r2SCAN+rVV10 predicts that a 2 QL α-In$_{2}$Se$_{3}$ film (AcBbA BcCaB from bottom to top, four-coordinate sides face to face) (sites labeled bottom to top, uppercase for anions, carriers induced equally by top and bottom gates, Fermi-Dirac occupations at 300 K, frozen geometry, potential in the vacuum above minus that below, each extrapolated to midway between the highest and lowest atoms) (remark: this method missed its lab check) has a potential step at a hole density of 3×10¹³ cm⁻² of 0.7 mV, a potential step at a hole density of 1×10¹³ cm⁻² of 0.7 mV, a potential step at a hole density of 0.3×10¹³ cm⁻² of 0.3 mV, a ΔV (undoped) of -0.5 mV, a Δφ (0.3×10¹³ electrons/cm²) of -1.7 mV and a Δφ (1×10¹³ electrons/cm²) of -4.2 mV.

rev-vdW-DF2 with spin-orbit coupling gives a parallel bilayer of BN in Ab Bc stacking (sites lettered from the bottom, anions in capitals, doped by two symmetric gates, carriers at 300 K, atoms held fixed, steps are vacuum above minus below, each extrapolated to the plane midway between the outermost atoms) (remark: the same calculation in r2SCAN+rVV10 missed its lab check) a potential step at a hole density of 3×10¹³ cm⁻² of 25.7 mV, a potential step at a hole density of 1×10¹³ cm⁻² of 68.3 mV, a potential step at a hole density of 0.3×10¹³ cm⁻² of 108.9 mV and a ΔV (undoped) of 133.4 mV.

r2SCAN+rVV10 predicts that the AbbA BccB stacking configuration of a parallel InSe bilayer (sites labeled bottom to top, uppercase for anions, carriers induced equally by top and bottom gates, Fermi-Dirac occupations at 300 K, frozen geometry, potential in the vacuum above minus that below, each extrapolated to midway between the highest and lowest atoms) (remark: this method missed its lab check) has a potential step at a hole density of 3×10¹³ cm⁻² of -2.8 mV, a potential step at a hole density of 1×10¹³ cm⁻² of -1.8 mV, a potential step at a hole density of 0.3×10¹³ cm⁻² of -1.3 mV, a ΔV (undoped) of -1.1 mV, a Δφ (0.3×10¹³ electrons/cm²) of -2.4 mV and a Δφ (1×10¹³ electrons/cm²) of -4.8 mV.

r2SCAN+rVV10 predicts that a parallel vdW bilayer with the lower MoS$_{2}$ layer on AbA sites and the upper WS$_{2}$ layer on CaC sites (sites lettered from the bottom, anions in capitals, strained to a common lattice, doped by two symmetric gates, carriers at 300 K, atoms held fixed, steps are vacuum above minus below, each extrapolated to the plane midway between the outermost atoms) (remark: this method missed its lab check) has a potential step at a hole density of 3×10¹³ cm⁻² of 124.1 mV, a potential step at a hole density of 1×10¹³ cm⁻² of 100.6 mV, a potential step at a hole density of 0.3×10¹³ cm⁻² of 90.2 mV, a ΔV (undoped) of 85.3 mV, a Δφ (0.3×10¹³ electrons/cm²) of 115.5 mV and a Δφ (1×10¹³ electrons/cm²) of 185.7 mV.

rev-vdW-DF2 with spin-orbit coupling gives a 3-layer stack of H-MoTe2 in AbA BcB AbA stacking (sites labeled bottom to top, uppercase for anions, carriers induced equally by top and bottom gates, Fermi-Dirac occupations at 300 K, frozen geometry, potential in the vacuum above minus that below, each extrapolated to midway between the highest and lowest atoms) (remark: the same calculation in r2SCAN+rVV10 missed its lab check) a potential step at a hole density of 3×10¹³ cm⁻² of 0.0 mV, a potential step at a hole density of 1×10¹³ cm⁻² of 0.0 mV, a potential step at a hole density of 0.3×10¹³ cm⁻² of 0.0 mV, a ΔV (undoped) of 0.0 mV, a Δφ (0.3×10¹³ electrons/cm²) of 0.0 mV and a Δφ (1×10¹³ electrons/cm²) of 0.0 mV.

rev-vdW-DF2 gives a 3-monolayer-thick WS$_{2}$ film stacked AbA/BcB/AbA (sites labeled bottom to top, uppercase for anions, carriers induced equally by top and bottom gates, Fermi-Dirac occupations at 300 K, frozen geometry, potential in the vacuum above minus that below, each extrapolated to midway between the highest and lowest atoms) (remark: the same calculation in r2SCAN+rVV10 missed its lab check) a potential step at a hole density of 3×10¹³ cm⁻² of 0.0 mV, a potential step at a hole density of 1×10¹³ cm⁻² of 0.0 mV, a potential step at a hole density of 0.3×10¹³ cm⁻² of 0.0 mV, a ΔV (undoped) of 0.0 mV, a Δφ (0.3×10¹³ electrons/cm²) of 0.0 mV and a Δφ (1×10¹³ electrons/cm²) of 0.0 mV.

r2SCAN+rVV10 gives an antiparallel bilayer of PtSe2 in AbC AcB stacking (sites lettered from the bottom, anions in capitals, doped by two symmetric gates, carriers at 300 K, atoms held fixed, steps are vacuum above minus below, each extrapolated to the plane midway between the outermost atoms) (remark: this method missed its lab check) a potential step at a hole density of 3×10¹³ cm⁻² of 75.0 mV, a potential step at a hole density of 1×10¹³ cm⁻² of 78.7 mV, a potential step at a hole density of 0.3×10¹³ cm⁻² of 80.0 mV, a ΔV (undoped) of 80.6 mV, a Δφ (0.3×10¹³ electrons/cm²) of 78.7 mV and a Δφ (1×10¹³ electrons/cm²) of 74.4 mV.